Simulation summary

Formula, Space group, System, Method, Remark, Energy of substitution [eV]
tetragonal yttrium iron silicide (YFeSi), No. 129, "substitutional Zr on the Y site (Zr(Y)), substitution level 1/8", SevenNet-0 (machine-learned potential), -, 0.06
Nb2WS4Se2, -, "Sb substituting for Se in a sheet, 1 in 8", DFT-r2SCAN, -, 1.78
perovskite YGaO3, No. 62, "substitutional Sr on the Y site (Sr(Y)), substitution level 1/8", DFT-r2SCAN, -, 4.71
LuTaO4, P2/c, "Rh substituting for Lu, 1 in 4", DFT-r2SCAN, -, 8.65
monoclinic ZnSbI, No. 15, "substitutional Ag on the Zn site (Ag(Zn)), substitution level 1/10", rVV10, -, 0.67
monoclinic In7AlP4As4, No. 8, "substitutional Se on the P site (Se(P)) (site 2 of 4), substitution level 1/12", vdW-DF3-opt1, doubtful: it includes the strain energy of another functional's geometry, -0.11
monoclinic Cu2GeTe3 (copper germanium telluride), No. 8, "substitutional Pb on the Ge site (Pb(Ge)), substitution level 1/5", optB88-vdW, doubtful: it includes the strain energy of another functional's geometry, 0.12
orthorhombic magnesium cobalt chromium sulfide (MgCoCrS4), No. 74, "substitutional Nb on the Cr site (Nb(Cr)), substitution level 1/4", DFT-PBEsol, doubtful, -0.25